First-principles data

formula	functional	remark	result
iodine transfer from adsorbed TaNI$_{4}$ to the N-terminated ε-TaN(10$\bar{1}$1) surface to form adsorbed TaNI$_{3}$	rev-vdW-DF2	-	Ta-I bond length in the transition state (breaking bond) 3.40 angstrom; magnitude of the imaginary frequency at the transition state in the rigid-slab approximation 18 cm^-1; net atomic Bader charges summed over the adsorbate in the transition state -1.41 e; ZPE difference between transition state and initial state 0.00 eV
the reaction TaI5* + AlCl3* → AlCl3I* + TaI4* on Al-terminated Al3Ta(110)	rev-vdW-DF2	close to its periodic image, so may depend on the cell's size; further bonds break past the saddle	Ta-I bond length in the transition state (breaking bond) 3.31 angstrom; I–Al distance in the transition state, forming bond 2.97 angstrom; magnitude of the imaginary frequency at the transition state in the rigid-slab approximation 59 cm^-1; net atomic Bader charges summed over the adsorbate in the transition state -3.35 e; ZPE difference between transition state and initial state -0.01 eV